Compound & Space group & System & Theory & Result \\
\hline
TcPd₈Se₁₅ & P1 & - & HSE & calculated direct gap E$_{g}$^dir 0.47 eV \\
(100) monoclinic dirubidium molybdate surface & - & - & r2SCAN+rVV10 & surface energy γ 0.32 J/m2 \\
Ga$_{2}$Ge$_{2}$O$_{7}$ & #14 & - & G₀W₀@r2SCAN & bandgap calculated with G0W0 5.50 eV \\
(001) LiZrGe surface & #129 & - & r²SCAN & surface energy γ 1.06 J/m2 \\
CaFe2O4-type BaGd$_{2}$O$_{4}$ & - & - & HSE & net spin moment 0.00 μB/atom \\
(100) AgPt$_{5}$S$_{8}$ surface & #216 & another termination & r²SCAN & surface energy γ 0.57 J/m2 \\
Y$_{3}$N$_{2}$ & #166 & - & r2SCAN+rVV10 & shear modulus of elasticity 50 GPa; elastic modulus 128 GPa \\
TaFeIr$_{2}$ & #123 & - & r²SCAN & formation energy from the elements -0.52 eV/atom \\